According to HSE06 on r²SCAN geometries, an H atom (of a hydroxyl; nearest O at 0.977 and 1.86 Å; its O has Zn at 2.04 Å (which has 3 O), Ga at 2.06 Å (5 O), Ga at 2.20 Å (5 O)) at interstitial H (charge -1; as a hydroxyl; nearest metals Ga at 2.2 Å, Zn at 2.4 Å, Ga at 2.4 Å, In at 2.9 Å and Ga at 3.0 Å) in am-InGaZnO$_4$ (remark: such values missed their lab check, which had only other elements; a learned potential made the glass; metals trap two of the electrons, and in HSE06 such forms are almost never as stable as charge +1; includes a lasting rearrangement of the glass) has an electric quadrupole coupling constant C_Q of the ²H nucleus of 0.258 MHz and an electric-field-gradient (EFG) asymmetry η of 0.03.